DFT (r2SCAN) predicts that LiRhS₂ [#166] has a hole conductivity effective mass (directional harmonic mean) of 1.572 m_e.

DFT (r2SCAN) predicts that HgZn₄S₅ [#82] has a hole conductivity effective mass (directional harmonic mean) of 0.365 m_e.

AK13 gives HgMg3S2Te2 [R3m] a hole conductivity effective mass (directional harmonic mean) of 0.424 m_e.

r2SCAN+rVV10 predicts that Ge5H10N2Te2 [C2/c] (at 6 GPa) (remark: doubtful) has a hole conductivity effective mass (directional harmonic mean) of 0.973 m_e.

In experiments on unstrained Se (trigonal, P3121), the hole mass is 1.4 m_e (density-of-states). mBJ predicts that t-elemental selenium ([11-20], [0001] shear strain component = +3%) has a hole conductivity effective mass (directional harmonic mean) of 0.564 m_e and a median optical excitation energy of 4.315 eV.

HISS predicts that C2H7N3O2 [P-1] (at 1 GPa) (remark: doubtful) has a hole conductivity effective mass (directional harmonic mean) of 2.884 m_e.

DFT-PBEsol predicts that silver(I) dicyanamide (AgC₂N₃) [#63] (uniaxial strain ε = +1% along [001]) (remark: doubtful) has a hole conductivity effective mass (directional harmonic mean) of 1.212 m_e.

GLLB-SC predicts that silver gallium disulfide (AgGaS₂) [#156] (uniaxial strain ε = +3% along [11-20]) has a hole conductivity effective mass (directional harmonic mean) of 0.658 m_e.

vdW-DF2 predicts that lead tungsten oxide (PbWO₄) [#141] has a hole conductivity effective mass (directional harmonic mean) of 0.924 m_e, a G_VRH of 15.14 GPa, a Young's modulus (Voigt–Reuss–Hill average) of 42.02 GPa, an elastic modulus C11 of 107.7 GPa and an elastic modulus C12 of 26.61 GPa.

r2SCAN+D3(BJ) predicts that C₈H₁₈N₂O₄ [#12] (at a pressure of 1 GPa) (remark: doubtful) has a hole conductivity effective mass (directional harmonic mean) of 3.660 m_e.

SCAN+rVV10 gives Tl₂NbO₃F [#107] (uniaxial strain ε = -1% along [100]) a hole conductivity effective mass (directional harmonic mean) of 1.673 m_e.

AM05 gives MgCdZnHgS₄ [#25] a hole conductivity effective mass (directional harmonic mean) of 0.393 m_e.

DFT (LDA) predicts that Cd₄GeSiO₈ [#10] (remark: doubtful) has a hole conductivity effective mass (directional harmonic mean) of 2.382 m_e.

DFT (LDA) predicts that Rb₃VSeTe₃ [#160] has a hole conductivity effective mass (directional harmonic mean) of 0.662 m_e.

DFT (r2SCAN) gives Ca₂Y₂O₄IBr [#99] a hole conductivity effective mass (directional harmonic mean) of 1.585 m_e.

DFT-PBEsol predicts that SrSnSb₂O₈ [#12] (remark: doubtful) has a hole conductivity effective mass (directional harmonic mean) of 2.689 m_e.